r2SCAN on HSE06 geometries gives F substituting for O next to F substituting for O (FO–FO) in rutile titania (space group P42/mnm, no. 136) (charge +1, spin 1/2, about C1 symmetry, nucleus: Ti with 6 O at 1.86 to 2.03 Å, 2.87 Å from the atom with the most spin) (remark: hardly checked against measurements for such a metal; this charge is never the stable one; much of the isotropic part may be the PAW potential's error; the orbital term is left out, and may be large; in a test radical the isotropic part was over 25% off the all-electron value) an isotropic HFCC of titanium-47 of 1.40 MHz.